Crystal; Space group; Case; Theory; Remark; Isotropic hyperfine coupling constant of ¹⁷⁷Hf [MHz]; Dipolar ¹⁷⁷Hf hyperfine coupling constant T (A∥ = a_iso + 2T) [MHz]
HfO2; Pca2_1; complex of a fluorine atom occupying an oxygen lattice site and a fluorine atom occupying an oxygen lattice site (FO–FO), charge +1, spin 1/2, on the O site with 3 Hf at a mean 2.10 Å and the O site with 3 Hf at a mean 2.10 Å, about C1 symmetry, nucleus: Hf with 7 O at 2.07 to 2.25 Å, 3.18 Å from the atom with the most spin; HSE; "hardly checked against measurements for such a metal; this charge is never the stable one; the electron may be partly the host's own; the orbital term is left out, and may be large; the isotropic part lacks core polarization"; -8.53; 7.97